Calculated properties

At the r2SCAN level, orthorhombic CGe₅Sn₂ (space group Cmm2) shows a lattice constant a of 7.905 Å, a lattice constant b of 7.998 Å, a lattice constant c of 5.668 Å, a density of 5.678 g/cm³, a mean distance to the nearest neighbour of 2.297 Å and a shortest distance from Ge to its first shell of neighbours of 2.133 Å. According to PBEsol, tetragonal CaNb₂Pt₂ (space group I4/mmm) has a lowest optical phonon at the zone centre (negative if imaginary) of 78.29 cm⁻¹. At the HSE06 level, monoclinic ordered Mg₀.₄Zn₀.₆O (space group Cm) (on the lattice of Cd2Zn3O5) shows a mean distance to the nearest neighbour of 2.054 Å and a mean distance from the Mg site to its 4 nearest neighbours of 2.057 Å. According to PBEsol, trigonal Al₂As₃Ga (space group P3m1) (+2% biaxial strain in the (10-10) plane) has a lowest optical phonon at the zone centre (negative if imaginary) of 60.07 cm⁻¹, a mean lattice thermal conductivity at 300 K of 34.54 W/(m K), a lattice thermal conductivity across the c axis at 300 K of 37.83 W/(m K), a lattice thermal conductivity along the c axis at 300 K of 27.96 W/(m K) and a mean lattice thermal conductivity at 300 K with a single isotope of each element of 34.87 W/(m K). At the HSE06 level, tetragonal VW₂ (space group I4/mmm) (+3% shear strain between [001] and [110]) shows a lowest optical phonon at the zone centre (negative if imaginary) of 161.5 cm⁻¹. At the PBEsol level, TiNbWAl9 (space group Fmm2) (remark: doubtful) shows an electron-phonon coupling constant λ of 0.082 and an electrons' mean free path at 300 K of 19.69 nm. At the MACE-MPA-0 (machine-learned potential) level, triclinic GeN₂OSi (space group P1) shows a volume of 12.7 Å³ per atom. At the HSE06 level, NaCaLaF6 (space group P3) (-2% biaxial strain in the (0001) plane) shows a calculated band gap of 9.78 eV. According to r2SCAN+SOC, SrCa3Pt4Ga2 (space group C2) has an energy of formation of -0.96 eV per atom. According to PET-OMat-S (machine-learned potential), orthorhombic Cu₂O₆SiSn (space group Pmm2) (remark: not the ground state) has a volume of 13.5 Å³ per atom. At the PBEsol on HSE06 bands + spin-orbit coupling level, trigonal NaScTe₂ (space group P3̄m1) shows an electron mobility at 300 K (mean over directions) of 19.98 cm²/(V s), an electron mobility at 300 K (in the basal plane) of 26.59 cm²/(V s), an electron mobility at 300 K (along c) of 6.763 cm²/(V s), a hole mobility at 300 K (mean over directions) of 112.4 cm²/(V s), a hole mobility at 300 K (in the basal plane) of 158.6 cm²/(V s) and a hole mobility at 300 K (along c) of 19.95 cm²/(V s). At the Stillinger-Weber (force field) level, monoclinic Cd₃SSe₃TeZn₂ (space group Cm) shows a bulk modulus of 60 GPa.